DFT results

Calculations on Be3CaO4 [Amm2] with PBE yield a calculated band gap of 3.79 eV.

Calculations on LiCr2InF8 [I422] (+2.4% (001) biaxial strain, out-of-plane dimension fixed) with CHGNet 0.3.0 (machine-learned potential) yield an energy relative to the unstrained cell of 4.655 meV/atom and a mean in-plane stress, positive in tension of 2.200 GPa.

With SevenNet-l3i5 (machine-learned potential), we obtain for CoCu [Cmmm] a formation energy of 0.11 eV/atom.

Calculations on Ga2NP [P3m1] with optB88-vdW yield a volume of 16.1 Å³/atom.

With PET-OMat-S+D3(BJ) (machine-learned potential), we obtain for Bi3SbTe6 [R-3m] a shear modulus (Hill average) of 16.97 GPa, a Young's modulus (Hill average) of 44.37 GPa, a highest zone-centre vibration of the computed cell of 148.5 cm⁻¹ and an energy relative to the Pm order of -0.072 meV/atom.

Calculations on SiSn [P63mc] with PET-OMat-S (machine-learned potential) yield a lowest optical phonon at the zone centre (negative if imaginary) of 45.38 cm⁻¹.

Calculations on ScGaN2 [P-3m1] with PBEsol yield a volume of 10.3 Å³/atom.

Calculations on an atomically thin sheet of Ga2Sb2S3Te3 (at the lattice parameters of Sc2Sb2S3Te3) with SCAN (remark: doubtful) yield an ionization potential of 5.15 eV.

Calculations on Ca2TiMoO6 [I4/m] with PBE yield a density of 4.497 g/cm³, a mean distance to the nearest neighbour of 2.077 Å, a lattice constant a of 5.467 Å, a lattice constant c of 7.906 Å and a mean distance from the Ca site to its 12 nearest neighbours of 2.766 Å.

With PBEsol, we obtain for CaLa2Te4 [I-42d] a calculated band gap of 1.09 eV.

Calculations on 10H-ZnS [P63mc] with PET-OMat-S (machine-learned potential) yield a formation energy of -0.82 eV/atom. As measured, ZnS (phase not stated) has a formation enthalpy of -206 kJ/mol (298 K).

Calculations on WNb3S7Se [P3m1] (+1% equibiaxial strain in (0001)) with optB88-vdW (remark: doubtful) yield a density of states within about 0.4 eV of the Fermi level of 0.542 states/eV per atom.

Calculations on lithium niobite (LiNbO2) (+0.5% equibiaxial strain in (0001)) with WC yield a lowest optical phonon at the zone centre (negative if imaginary) of 70.56 cm⁻¹.

Calculations on TaNbPt6 [P4/mmm] with PBE yield a density of states within about 0.2 eV of the Fermi level of 1.299 states/eV per atom.

With r2SCAN, we obtain for Mg2Zn3S4Se [R3m] (at the lattice parameters of Cd2Zn3S4Se) a calculated smallest direct gap of 2.116 eV.

Calculations on Hf2NbO6 [P-3m1] (+1.5% biaxial strain in the (0001) plane) with PBEsol yield a density of states within about 0.2 eV of the Fermi level of 0.711 states/eV per atom, an energy relative to the unstrained cell of 3.889 meV/atom and a mean in-plane stress, positive in tension of 3.976 GPa.